stannite Ag2CdGeSe4 (I-42m) was studied in PET-MAD-S 1.6+D3(BJ) (machine-learned potential), where its ΔE_f equals -0.35 eV atom⁻¹.
Al2ZrO5 (Cmcm) (+1% biaxial strain in the (001) plane) was studied in sX-LDA, where its calculated VBM–CBM gap equals 6.28 eV.
Within MACE-MPA-0 (machine-learned potential), Cs₂LuAgBr₆ (Fm3̄m) is found to have a Hill-averaged shear modulus G_H of 7.82 GPa, an aggregate Young's modulus Y (VRH) of 20.81 GPa, an elastic stiffness c11 of 30.52 GPa, an elastic stiffness c12 of 15.53 GPa, an elastic stiffness c44 of 8.04 GPa and a Hill-averaged Poisson ratio of 0.331.
Within HSE12+SOC, BaSrPtZn (R3m) (remark: doubtful) is found to have a Fermi-surface average of v_F of 4.419 10⁵ m/s.
WPtCu (P4/nmm) was studied in PET-OMat-S (machine-learned potential) (remark: without LO-TO splitting), where its highest optical phonon frequency at Γ equals 221 cm⁻¹.
Nb₂S₅ (Fdd2) was studied in DFT-PBEsol (remark: doubtful), where its CBM effective mass equals 1.94 m_0.
MgCd2S3 (P-3m1) was studied in DFT-PBEsol, where its Hill-averaged shear modulus G_H equals 41.53 GPa, its aggregate Young's modulus Y (VRH) equals 106.6 GPa, its elastic stiffness c11 equals 137.3 GPa, its elastic stiffness c12 equals 52.44 GPa and its elastic stiffness c13 equals 56.09 GPa.
Within PBEsol+D3(BJ), Ba₂Li₃Al (Cm) (lattice fixed to that of Ba₂Zn₃Al) (remark: doubtful: the average over energy may be far from the value at the Fermi level itself, and can even change the other way) is found to have an electronic density of states near the Fermi level (within about 0.2 eV) of 0.657 states/eV per atom.
La₂AuZn (Pm) was studied in MACE-MPA-0 (machine-learned potential) (remark: doubtful), where its Hill-averaged shear modulus G_H equals 11.44 GPa, its aggregate Young's modulus Y (VRH) equals 31.88 GPa, its Hill-averaged Poisson ratio equals 0.394, its polycrystalline P-wave velocity equals 2.839 km/s, its transverse acoustic velocity v_T in polycrystalline form equals 1.189 km/s and its Debye temperature from elastic constants equals 132.3 K.
Measurements on unstrained SiC (3C, F-43m) find a smallest direct gap of 6.0 eV (298 K). Within DFT-r2SCAN, SiC (P3m1) (+1.5% axial strain in the [112̄0] direction) is found to have a calculated lowest direct band-gap energy E_dir of 3.246 eV.
MgGa₅ (P6̄2m) was studied in HISS (remark: doubtful), where its electronic density of states near the Fermi level (within about 0.2 eV) equals 0.356 states/eV per atom.
Within HSE06+D3(BJ), HfSn2S5Se (Cm) (-1.5% uniaxial strain along [001]) is found to have a calculated VBM–CBM gap of 1.35 eV.
Ga₅BSb₆ (Pmm2) was studied in HISS+SOC, where its calculated lowest direct band-gap energy E_dir equals 0.746 eV.
CoPSe (P2₁3) (lattice fixed to that of RhPSe) was studied in mBJ, where its calculated VBM–CBM gap equals 1.16 eV.
Within DFT-r2SCAN, Na₂SrPbCl₆ (R3) (shear strain of +3.38% between the [112̄0] and [11̄00] directions) is found to have a calculated lowest direct band-gap energy E_dir of 4.783 eV.
Ba₂AgCuSb₂ (P6̄m2) was studied in DFT-HSE06, where its calculated VBM–CBM gap equals 0.46 eV.
Within DFT-r2SCAN, LaPtSn (P6̄m2) is found to have an electronic density of states near the Fermi level (within about 0.4 eV) of 0.510 states/eV per atom and a maximum zone-centre vibrational frequency of the computational cell of 184.4 cm⁻¹.
PbTe2 (Pnnm) was studied in DFT-r2SCAN, where its mean atomic volume equals 39.4 Å^3/atom.
Within DFT-HSE06, Mg₃InGaO₆ (R3m) is found to have a CBM effective mass of 0.32 m_0.
TlHPbF6 (P1) was studied in SevenNet-0 (machine-learned potential), where its ΔE_f equals -1.85 eV atom⁻¹.
Within DFT-PBEsol, NbPt (P4/nmm) is found to have a mean atomic volume of 16.2 Å^3/atom.
Within rVV10, Hf₂ZrSeTe₅ (P3m1) is found to have a ΔE_f of -0.87 eV atom⁻¹.
Within r²SCAN+D3(BJ), Sc₃Br₂ClI₆ (Cm) is found to have a mean atomic volume of 42.5 Å^3/atom.
Cu2ZnSiSeSTe2 (Cm) was studied in DFT-PBEsol (remark: doubtful: the gap is so narrow that the bands may be crossed or inverted), where its calculated VBM–CBM gap equals 0.13 eV.